Calculated properties

When NiPd4O5 (space group Ama2) is calculated with r2SCAN+U, the crystallographic density D$_{x}$ is 7.70 g/cm^3 and the energy relative to competing phases is 30 meV per atom. We ran DFT (r2SCAN) on cubic Pb$_{3}$WN$_{4}$ (space group #217) and found that its total magnetic moment per atom is 0.00 μB/atom. We ran r2SCAN+D4 on the triclinic SiB$_{2}$C$_{4}$SOClF$_{27}$(120) surface (space group #1) and found that its specific surface energy is 0.06 J m-2. When the wurtzite-derived Mg$_{2}$SbN$_{3}$(010) surface is calculated with DFT (r2SCAN), the specific surface energy is 1.53 J m-2.